Task: estimate the r2SCAN+rVV10 result for C20H28N6O6S2 (space group No. 2).
Answer: number of electrons in occupied 2p states per C atom 2.8, carbon 2p band centre (filled states only, valence band top at zero) -4.70 eV, number of electrons in occupied 1s states per H atom 0.6, hydrogen 1s band centre (filled states only, valence band top at zero) -6.43 eV, number of electrons in occupied 2p states per O atom 4.8 and oxygen 2p band centre (filled states only, valence band top at zero) -3.64 eV